Q: What does r²SCAN+rVV10 shifted to the HSE06 gap give for Bi2AuF12 (space group P-1)?
A: The computed absorption onset energy minus bandgap is 0.19 eV, the direct-transition absorption onset at α = 10 × 10⁴ cm⁻¹ is 2.31 eV, the optical absorption coefficient for vertical transitions at a wavelength of 589 nm is 0.032 per μm and the theoretical maximum power conversion efficiency of a 0.5 μm thick solar cell from direct absorption is 15.9 %.

Task: estimate the r²SCAN+rVV10 shifted to the HSE06 gap result for RbMgRuBr6 (space group P312).
Answer: computed absorption onset energy minus bandgap 0.11 eV, direct-transition absorption onset at α = 10 × 10⁴ cm⁻¹ 3.41 eV, optical absorption coefficient for vertical transitions at a wavelength of 589 nm 3.5 per μm and theoretical maximum power conversion efficiency of a 0.5 μm thick solar cell from direct absorption 11.4 %

Q: What does r²SCAN+rVV10 shifted to the HSE06 gap give for Bi2MnSe4 (space group C2/m)?
A: The computed absorption onset energy minus bandgap is 0.41 eV, the direct-transition absorption onset at α = 10 × 10⁴ cm⁻¹ is 2.02 eV, the optical absorption coefficient for vertical transitions at a wavelength of 589 nm is 17 per μm and the theoretical maximum power conversion efficiency of a 0.5 μm thick solar cell from direct absorption is 21.1 %.

Task: estimate the r²SCAN+rVV10 shifted to the HSE06 gap result for Rb2PaU2S6 (space group C2/m).
Answer: computed absorption onset energy minus bandgap 0.02 eV, direct-transition absorption onset at α = 10 × 10⁴ cm⁻¹ 1.00 eV, optical absorption coefficient for vertical transitions at a wavelength of 589 nm 13 per μm and theoretical maximum power conversion efficiency of a 0.5 μm thick solar cell from direct absorption 27.7 %

Q: What does r²SCAN+U shifted to the HSE06 gap give for Mn3O2F4 (space group C2)?
A: The computed absorption onset energy minus bandgap is 0.09 eV, the direct-transition absorption onset at α = 10 × 10⁴ cm⁻¹ is 1.13 eV, the optical absorption coefficient for vertical transitions at a wavelength of 589 nm is 28 per μm and the theoretical maximum power conversion efficiency of a 0.5 μm thick solar cell from direct absorption is 28.3 %.

Task: estimate the r²SCAN+U+rVV10 shifted to the HSE06 gap result for MnScCl6 (space group C2).
Answer: computed absorption onset energy minus bandgap 0.17 eV, direct-transition absorption onset at α = 10 × 10⁴ cm⁻¹ 2.54 eV, optical absorption coefficient for vertical transitions at a wavelength of 589 nm 0.00 per μm and theoretical maximum power conversion efficiency of a 0.5 μm thick solar cell from direct absorption 17.6 %

Task: estimate the r²SCAN+rVV10 shifted to the HSE06 gap result for PdTe2O5 (space group C2/c).
Answer: computed absorption onset energy minus bandgap 0.37 eV, direct-transition absorption onset at α = 10 × 10⁴ cm⁻¹ 3.25 eV, optical absorption coefficient for vertical transitions at a wavelength of 589 nm 0.00 per μm and theoretical maximum power conversion efficiency of a 0.5 μm thick solar cell from direct absorption 5.0 %

Task: estimate the r²SCAN+rVV10 shifted to the HSE06 gap result for Li3PaBr8 (space group R-3m).
Answer: computed absorption onset energy minus bandgap 0.05 eV, direct-transition absorption onset at α = 10 × 10⁴ cm⁻¹ 2.97 eV, optical absorption coefficient for vertical transitions at a wavelength of 589 nm 0.00 per μm and theoretical maximum power conversion efficiency of a 0.5 μm thick solar cell from direct absorption 9.0 %